DFT results

Calculations on the Pr-Co-Al compound Pr2Co2Al [Immm] with r²SCAN yield a formation energy of -0.12 eV per atom.
Calculations on nickel tin silicide (Ni4Sn3Si) [P2_1/m] with r²SCAN yield a formation energy of -0.19 eV per atom.
Calculations on V2GaC MAX phase with r²SCAN yield a formation energy of -0.59 eV per atom.
With r2SCAN+rVV10, we obtain for Sn(CO3)2 [R-3] a formation energy of -1.52 eV per atom.
With r²SCAN, we obtain for Ba8Sr7Rh(O2)16 [P1] a formation energy of -1.94 eV per atom.
Calculations on malayaite (CaSnSiO5) with HSE yield a formation energy of -2.59 eV per atom.
With HSE, we obtain for Cd2OTe [I-42d] a formation energy of -0.70 eV per atom.
With r²SCAN, we obtain for CaPb(BO3)2 [R-3] (no spin) a formation energy of -2.35 eV per atom.
With r2SCAN+U, we obtain for yttrium copper titanium oxide (Y24Cu7TiO48) [P1] a formation energy of -3.21 eV per atom.
Calculations on Sn6SiO8 [P6_3mc] with r²SCAN yield a formation energy of -1.68 eV per atom.
With r²SCAN, we obtain for hafnium molybdenum silicide (HfMoSi) [Pnma] a formation energy of -0.74 eV per atom.
Calculations on the Mn-Ir compound MnIr2 [Cmcm] with r²SCAN yield a formation energy of -0.22 eV per atom.
Calculations on calcium silver silicide (CaAg6Si2) [P4/mmm] with r²SCAN yield a formation energy of -0.15 eV per atom.
Calculations on copper gallium aluminum oxide (Cu8Ga7AlO16) [P1] with r²SCAN yield a formation energy of -1.43 eV per atom.
Calculations on hafnium indium carbide (Hf4InC3) [P6_3/mmc] with r²SCAN yield a formation energy of -0.97 eV per atom.
Calculations on magnesium indium selenide (Mg3In2Se6) [R-3m] with r2SCAN+rVV10 yield a formation energy of -1.11 eV per atom.
With r²SCAN, we obtain for manganese indium germanide (Mn2In2Ge) [P-3m1] a formation energy of -0.04 eV per atom.
Calculations on the Ta-Cr compound Ta7Cr [R-3m] with r²SCAN yield a formation energy of 0.06 eV per atom.
With HSE, we obtain for magnesium gold aluminum sulfide (Mg2AuAlS4) [I-42m] a formation energy of -1.16 eV per atom.
Calculations on silver mercury gallium selenide (AgHg2GaSe4) [I-42m] with HSE06+D3 yield a formation energy of -0.40 eV per atom.
With r²SCAN, we obtain for the Ti-Zn-Ga compound TiZn3Ga3 [Cmmm] a formation energy of -0.15 eV per atom.
Calculations on lanthanum bismuth sulfide (La3BiS6) [P2_1/m] with r²SCAN yield a formation energy of -1.98 eV per atom.
Calculations on Sr3Co(CN)3 [P6_3/m] with r2SCAN+rVV10 yield a formation energy of -0.76 eV per atom.
With r²SCAN, we obtain for magnesium phosphide (MgP4) [P2_1/c] a formation energy of -0.40 eV per atom.
With r²SCAN, we obtain for V72SnGe23N24 [Fmm2] a formation energy of -0.80 eV per atom.
With r²SCAN, we obtain for magnesium rhodium silicide (MgRh6Si4) [P-6m2] a formation energy of -0.85 eV per atom.
Calculations on LaZnSn [P63/mmc] with r²SCAN yield a formation energy of -0.77 eV per atom.
With r²SCAN, we obtain for Sr8Mg40Ge16B [Fmmm] (no spin) a formation energy of -0.29 eV per atom.
Calculations on the Pt-Tl compound PtTl [P6/mmm] with r²SCAN yield a formation energy of -0.16 eV per atom.
With r²SCAN, we obtain for Ti3O(PO4)3 [P21/m] a formation energy of -2.79 eV per atom.
Calculations on the Hf-Pt-Zn compound Hf3Pt3Zn2 [P6_3/mcm] with r²SCAN yield a formation energy of -0.94 eV per atom.
Calculations on high-temperature hexagonal BaAl2O4 with r2SCAN0 yield a formation energy of -3.38 eV per atom. In experiments on BaAl2O4 (hexagonal, P63), the formation enthalpy is -2324.2 kJ/mol (298 K).